bare α-Al2O3(0001), C atom (bonded to 3 H and B, and to Al of the surface) of intact adsorbed BMe3, coverage 0.73 per nm² / r2SCAN ΔSCF on r2SCAN+rVV10 geometries (remark: its lab check passed, but had no case like this) / C 1s core-level binding energy (CLBE, from the surface's pre-adsorption vacuum level, aligned to one measured peak) 289.72 eV
hydroxylated (1̄11) surface of monoclinic HfO₂ with 2.3 terminal and 2.3 bridging OH groups per nm², N atom (in C8H19N2OW; bonded to C and W, and to Hf of the surface) of the adsorbed product of the step O-W(NtBu)2(NMe2)* + H2O → O-W(NtBu)2(OH)* + HNMe2 (earlier: W(NtBu)2(NMe2)2 binds at O-H and loses NMe2 as HNMe2), coverage 0.76 per nm² / HSE06 ΔSCF on r2SCAN+rVV10 geometries (remark: not checked against measurements; the product may have lower forms) / core-level N 1s binding-energy shift (relative to N bonded to C and W in gaseous W(NtBu)2(NMe2)2) 0.24 eV
inward diffusion of N at the Si/Ti-terminated C54-TiSi2(131) surface, axes a < b < c, the most weakly bound atom of an adsorbed layer of 5.4 N atoms/nm² (4 per cell), with the others left on the surface, from its most stable site on the surface to that up to 2.15 Å deep / rev-vdW-DF2 (remark: not checked against measurements; a lower route may have been missed) / E_a (overall, without ZPE) 0.99 eV / ΔZPE‡ -0.03 eV / rate prefactor ν at 300 °C 8.2e+12 s⁻¹
amorphous Ga-Zn mixed oxide with a molar Ga-to-Zn ratio of 1:1, O atom (bonded to 2 Ga and 1 Zn; 3.15 Å from the defect) at an O vacancy (charge +2; the missing O was bonded to 3 Ga; nearest metals Ga at 1.8 Å, Ga at 1.8 Å, Ga at 2.3 Å, Zn at 3.3 Å and Zn at 3.4 Å) / HSE06 on r2SCAN geometries (remark: such values missed their lab check; a learned potential made the glass; includes a lasting rearrangement of the glass; the sign means little, as η is near 1) / ¹⁷O quadrupolar coupling constant C_Q 5.56 MHz
SiO₂/Si₀.₇₅Ge₀.₂₅(001) stack with the Si₀.₇₅Ge₀.₂₅ coherently strained to silicon, Si atom (bonded to 3 Si at 2.32 to 2.37 Å and 1 Ge at 2.41 Å; 3.9 Å from the defect's centre; 6.3 Å into the Si0.75Ge0.25 from the interface) at a Ge vacancy (charge -2; 6.3 Å into the Si0.75Ge0.25 from the interface) in a stack / HSE06 (remark: one small model of the interface; the alloy is an ordered stand-in) / IAO-derived net atomic charge q(Si) in the ground state -0.01 e
Hf on Si's site near the interface of pseudomorphic Si0.75Ge0.25 on Si(001), 2.1 Å into the Si0.75Ge0.25 from interface 1, at a site bonded to 4 Si / TASK (remark: one site in one model; shallow levels aren't counted) / q (E_VBM ≤ E_F ≤ E_CBM, Si₀.₇₅Ge₀.₂₅) 0.00 e
carbon [Fd3̄m, #227], Ag on a lattice site, charge -2, spin 1/2, about Cs symmetry, nucleus: C with 4 C at 1.49 to 1.56 Å, 1.49 Å from the atom with the most spin, mean of 3 alike / DD-PBE0 on HSE06 geometries / isotropic ¹³C hyperfine coupling constant -16.9 MHz / dipolar part of the ¹³C hyperfine interaction, (A∥ − A_iso)/2 -0.57 MHz / net unpaired spin inside the atomic Voronoi polyhedron -0.002 electrons
P21/c monoclinic ZrO₂ in which S occupies 1.56% of the anion sites, stress-free, Zr32O63S cell / LDA (remark: not checked against measurements) / average ion-clamped dielectric constant ε_∞ 5.46
HfZrO4 [Pc], F on O's site next to Ti on Hf's site, polar orthorhombic phase, Hf and Zr in alternate (001) planes, charge +1, on the O site with 2 Hf at 2.04 to 2.13 Å and 1 Zr at 2.17 Å / r2SCAN (remark: such values missed their lab check, which had only other elements) / ΔE_B(Zr 3d) w.r.t. perfect bulk (initial-state approx., 1 atom, 2.8 Å from defect center) 0.25 eV
HfF₄(100) with a single extra HfF₄ formula unit, reaction HfI2* + F* + SiI4(g) → HfI3* + SiFI3(g) at the added Hf atom (originally bonded to 6 F), 1.52 nm² cell / RPBE//r2SCAN+rVV10 (remark: not checked against measurements) / reaction energy of the ligand uptake step 0.12 eV
wurtzite gallium mononitride, Mn–vacancy defect pair (Mn_Ga–V_N), net spin 4 μB at charge +1 and 5 μB at charge 0, in a metastable form at charge +1 / r2SCAN (remark: such values missed their lab check) / reorganisation energy λ for q = +1, starting at the q = 0 equilibrium geometry 0.57 eV / S (q = +1, from the q = 0 geometry) 18 / ħΩ (charge +1, +1/0 configuration coordinate) 26 meV / reorganisation energy λ for q = 0, starting at the q = +1 equilibrium geometry 0.70 eV / S (q = 0, from the q = +1 geometry) 21 / ħΩ (charge 0, +1/0 configuration coordinate) 29 meV
amorphous In-Ga mixed oxide with a molar In-to-Ga ratio of 2:1, O atom (neighbours Ga at 2.07 Å (which has 5 O), In at 2.15 Å (6 O), In at 2.23 Å (5 O), In at 2.30 Å (6 O)), defect-free, quenched sample 5, 1 eV broadening, energy scale calibrated to ZnO's measured peak / r2SCAN with a full core hole (remark: such values missed their lab check; a learned potential made the glass) / photon energy at which the O K-edge absorption cross section first reaches 0.25 Mb 531.86 eV / centroid energy of the O K-edge absorption spectrum between 528 and 548 eV 538.19 eV / 1st peak energy in O K-XANES (of 2 peaks) 534.0 eV / energy position of oxygen K-edge XANES peak 2 of 2 539.4 eV
reaction Rh(cyclo[CH2CH2CHCHCH2CHCHCH])(EtCp)* → Rh(EtCp)* + cyclo[CH2CH2CHCHCH2CHCHCH]* on Rh(100) / harmonic transition-state theory on r2SCAN+rVV10//rev-vdW-DF2 (remark: the same calculation in rev-vdW-DF2 missed its lab check on barriers; close to its periodic image, so may depend on the cell's size; the barrier may be far too high, as the path may not begin at the reactant's lowest pose; the path may not begin at the reactant's pose; DFT didn't follow the whole path; the saddle is mainly another motion than the bond's breaking) / lg(k_rev/s⁻¹) at 300 °C, site-normalised, unit coverages 3.5
F interstitial at the Σ3 (111)[11̄0] symmetric tilt grain boundary in CsCl-type RuAl, one solute atom per 0.62 nm² / r2SCAN (remark: not checked against measurements; the fracture surfaces are metastable; the host has moments that may be an artifact) / free-surface minus interface segregation energy per solute atom (Rice-Wang, negative = embrittling), with the solute at its as-cleaved surface site -2.88 eV / change in work of separation per unit area (solute left in its as-cleaved position) -0.75 J/m² / free-surface segregation energy from an interstitial site in bulk RuAl (negative if bound), solute left where the cleavage finds it -5.30 eV
wurtzite aluminium nitride [P6₃mc, #186], Zn–H defect pair (Zn_Al–Hᵢ), net spin 1 μB at charge +1 and 0 μB at charge 0 / r2SCAN (remark: one charge would lose its carrier to a band; such energies were too low in their lab check) / vertical transition energy for radiative electron capture, initial charge state +1 4.67 eV / vertical hole photoionization energy of the defect in charge state +1 0.24 eV
β-phase Si₃N₄ (101̄0) surface with areal densities of 4.5 NH₂/nm² and 4.5 NH/nm², band of the antisymmetric N-C stretch of CH3 bonded to N (3 modes per cell) at the reacting site after the step N-H* + Hf(NMe2)4 → N-Hf(NMe2)3* + HNMe2, 1.3 nm² cell / r2SCAN+rVV10 (remark: such values missed their lab check in r2SCAN+rVV10; the product may have lower forms) / harmonic vibrational frequency of the band's lowest mode 1169 1/cm / highest harmonic frequency in the band 1179 1/cm